Compound, Symmetry, expt., Theory, ΔH_f [eV/atom]
Sc3Ru3SiAs2, P-62m, -, r2SCAN, -1.14
Ti2FeOs, No. 225, -, r2SCAN, -0.51
YRh4Si2, P42/mnm, -, r²SCAN+rVV10, -0.93
AuRhS2, No. 166, -, r2SCAN, -0.50
TlHg2RhF6, No. 2, -, r2SCAN, -1.63
CsZn4Sb3, No. 167, -, r2SCAN, -0.19
NaNi3SnS2, No. 166, -, r2SCAN, -0.51
silver nitrate, No. 160, "AgNO3 (Pbca): formation enthalpy = -124.39 kJ/mol, or -0.25784 eV/atom (298.15 K)", r²SCAN+rVV10, -0.32
Li2IrPd, No. 187, -, r2SCAN, -0.32
TiTa7, No. 139, -, r2SCAN, 0.03
Sr(N3)2, C2/m, Sr(N3)2 (Fddd): formation enthalpy = 8.8 kJ/mol (298 K), r2SCAN, -0.19
Ti2Tc, No. 139, -, r2SCAN, -0.40
NbMoS3, No. 11, -, r2SCAN, -1.05
Hg7Br4, C2/m, -, r²SCAN+D4, -0.30
Mg3B16, No. 6, -, r2SCAN, -0.04
TcRu2RhB6, No. 156, -, r2SCAN, -0.36
LiNi4O5, No. 87, -, r2SCAN, -1.30
KSrBiBr2, No. 129, -, r²SCAN+rVV10, -1.70
calcium nickel nitride, No. 131, -, r2SCAN, -0.76
Ba2Pd3Ag, No. 194, -, r2SCAN, -0.51
Ta2W2Al11, No. 12, -, r2SCAN, -0.27
Li3GaGeO5, No. 33, -, r2SCAN, -2.17
Lu2Rh3Cd, No. 164, -, r2SCAN, -0.82
LiAuZn, P3m1, -, r2SCAN, -0.41
BaAg6O8Cl, No. 225, -, r2SCAN, -0.54
ThSi2As4, No. 66, -, r2SCAN, -0.52
ditantalum boride, No. 140, -, r2SCAN, -0.59
CaGe3Te4, R3m, -, r²SCAN+rVV10, -0.48
LiCu3Te2, No. 122, -, r2SCAN, -0.22
SrTaN2, No. 166, -, r2SCAN, -1.21
PaBO4, No. 141, -, r2SCAN, -3.29
NaAuTe, No. 63, -, HSE06, -0.61